H2S adsorbed on α-cristobalite SiO2(101) with 4.9 Si-H per nm², coverage 0.61 per nm², intact
functional: r²SCAN+rVV10
E<sub>def</sub>,surf: 0.00 eV
distortion energy of the adsorbate, E<sub>dist</sub>,ads: 0.00 eV
interaction energy (E<sub>int</sub>) of the distorted fragments, adsorbate and surface: -0.22 eV
ΔE<sub>c</sub>,nl on adsorption (nonlocal dispersion term): -0.11 eV
ΔZPE_ads: 0.04 eV
highest adsorbate harmonic frequency: 2707 cm⁻¹